DFT results

crystal; symmetry; case; functional; remark; result
NbTiSi2; Pmc2_1, orthorhombic; -; PET-OMat-S (machine-learned potential); without LO-TO splitting; highest optical phonon frequency at Γ 446 1/cm
Ni2LaMgP2; P-3m1, trigonal; -1.5% (11-20) biaxial strain, out-of-plane dimension fixed; r²SCAN; -; lowest zone-center optical phonon frequency (negative if imaginary) 121.9 1/cm
Al4InP4As; R3m, rhombohedral; -; MACE-MPA-0 (machine-learned potential); -; "GH 39.39 GPa; VRH-averaged elastic modulus E 102.8 GPa; elastic stiffness c11 150.4 GPa; elastic stiffness c12 61.14 GPa; elastic stiffness c13 51.01 GPa; elastic stiffness c33 161.4 GPa"
InCuCdMgSe4; Cm, monoclinic; -; MACE-MPA-0 (machine-learned potential); -; "S-wave velocity of the polycrystalline material 1.804 km s⁻¹; Debye temperature ΘD from the average sound velocity 201.0 K"